[DFT-r2SCAN] amorphous indium gallium zinc oxide with an atomic ratio of In:Ga:Zn = 2:2:1, In atom (bonded to 5 O; 3.78 Å from the defect) at interstitial H (charge -1; as a hydroxyl; nearest metals Zn at 2.5 Å, In at 2.7 Å, Zn at 2.7 Å, In at 3.0 Å and Ga at 3.1 Å) (remark: such values missed their lab check, which had only other elements; a learned potential made the glass; metals trap two of the electrons, and in HSE06 such forms are almost never as stable as charge +1): C_Q (e²qQ/h) of ¹¹⁵In = 97 MHz, EFG asymmetry parameter η = 0.80
[ωB97M-V//ωB97X-D3(BJ)] gas-phase dissociation iPr-amd⁻ → CH3CHNC(CH3)NCH(CH3)2⁻ + CH3, parent molecule: the neutral radical of the N,N'-diisopropylacetamidinato ligand (remark: not checked against measurements): 0 K dissociation energy = 2.99 eV
[r2SCAN on HSE06 geometries] alpha-quartz SiO2 (P3221), B on Si's site next to P on Si's site, charge +1, spin 1/2, about C1 symmetry, nucleus: B with 4 O at 1.39 to 1.51 Å, part of the defect, 1.47 Å from the atom with the most spin: ¹¹B quadrupolar coupling constant C_Q = -1.12 MHz, spin density integrated over the atom's Voronoi cell = -0.018 electrons
[r2SCAN on r2SCAN+rVV10 geometries] carbon-doped oxide (SiCOH) with one CH3 for every three Si (amorphous Si30C10O55H30 model), reaction Si-CH3 + HF → Si-F + CH4 of one molecule with one Si-CH3 bond, scissile bond of 1.83 Å chosen to give a low-energy transition structure, attacked Si center bearing 3 O and 1 C, departing C bearing 3 H and 1 Si, angled 109°, 111° and 113° from that bond (remark: barely checked against measurements; the glass is a bond-switching model; probably about 0.2 eV too low, to judge by coupled cluster on molecules): ΔE‡ (relative to the separated gas molecule and glass) = 1.41 eV, E_TS − E(lowest state of the molecule beside the bond) = 1.61 eV
[ωB97M-V//ωB97X-D3(BJ)] gas-phase dissociation GaCl(OEt) → GaCl + OEt (remark: not checked against measurements; a structure keeps a stray imaginary mode): bond dissociation energy at 0 K = 1.33 eV
[r2SCAN+rVV10] Pd_5 on Si(111):CH3, one CH3 per outermost Si atom, lowest-energy isomer identified, without surface reaction (remark: this method missed its lab check; may include a change of the surface itself; rests on an intact structure that is metastable against reacting with the surface; this method wrongly makes the bulk metal magnetic): ΔE per atom relative to bulk metal = 1.99 eV
[r2SCAN-D4/SMD//B3LYP-D4 with no outer waters and a literature proton hydration energy] deprotonation of [TaO(C2H4NO2)(OH)2(H2O)] to [TaO(C2H4NO2)(OH)3]⁻ and H⁺ in aqueous solution, ligand, in any protonation state: glycinate (remark: the same calculation in ωB97M-V/SMD missed its lab check; the method's mean absolute error on like measurements is 4.0 log units): pKa (25 °C) = 6.0
[ωB97M-V/SMD//B3LYP-D4] the aqueous cleavage of the Si-N bond of Si(OH)3-NHSiH3 (a cluster model of silicon nitride) by water (helped by H2SO4), 3 further explicit waters, etchant at 1 mol/L, its parts already together, associative path (remark: this method missed its lab check): E_el(reactant complex) − E_el(separated reactants) = -47.4 kJ mol⁻¹, electronic energy change from the separated reactants to the first transition state (forming the Si-O bond) = -48.8 kJ mol⁻¹, relative electronic energy of the adduct intermediate (separated reactants set to zero) = -65.1 kJ mol⁻¹, ΔE(TS2, Si–N cleavage + H transfer) vs. separated reactants = -38.4 kJ mol⁻¹, ΔE_el(separated reactants → product complex) = -107.2 kJ mol⁻¹
[harmonic transition-state theory on rev-vdW-DF2] decomposition of surface-bound SiH3OH to surface-bound SiH2OH and hydrogen adatom on Ru(10-15) (remark: this method missed its lab check on barriers; a bond is so stretched that an adsorbate may be little more than its pieces; it probably has a faster way to split; no saddle, as the path falls straight to the products; a reactant or product has no intact minimum): log10 k_b (s⁻¹ per site, unit coverages) at 300 °C = 10.7
[r2SCAN ΔSCF on r2SCAN+rVV10 geometries] pristine (0001) facet of α-phase Al2O3, O atom (bonded to H and C) of intact adsorbed HCOOH, adsorbed at an areal density of 0.73/nm² (remark: not checked against measurements; at best metastable, as a reacted form is lower; less sure, as electrons probably drifted into a level that the hole pulls down): O 1s binding energy shift relative to O bonded to H and C in gas-phase HCOOH = 0.61 eV, final-state (screening) part of the O 1s shift (relative to O bonded to H and C in gaseous HCOOH) = -1.15 eV
[DFT-r2SCAN] monoclinic HfZrO4 (P21, no. 4), substitutional boron impurity at the oxygen site (B(O)), ordered alloy, 2a site coordinated by 2 Zr, 1 Hf and 1 O at an average distance of 2.21 Å: shortest B–O separation, defect charge -1 = 1.55 Å, B off-site displacement, q = -1 = 1.02 Å, shortest B–Zr separation, defect charge -3 = 2.11 Å, B off-site displacement, q = -3 = 0.42 Å
[rev-vdW-DF2] H* on Rh(111), weakest-bound of 8 H_ads per cell (14.2 nm⁻²), lowest-energy site, the rest coadsorbed: z(H) − z(top atoms of clean surface) = 1.01 Å, nearest H–Rh separation = 1.84 Å, distance between H and its nearest H neighbour in the adsorbed layer = 2.70 Å, AIM atomic charge q_H = -0.12 e